Simulation summary

Compound; Symmetry; Case; Functional; Result
wurtsalt ZnZrN2; P3m1; carriers: electrons; hybrid DFT (HSE06); least vertical distance from the electrons' band to the next, near its edge, in HSE06, up to 5 eV 1.63 eV
Al24Zn3O40; Cm; -; DFT (r2SCAN); "density 3.92 g/cm³; energy above competing phases 78 meV/atom; cohesive energy 6.10 eV/atom; states at Fermi level 0.14 per eV per atom"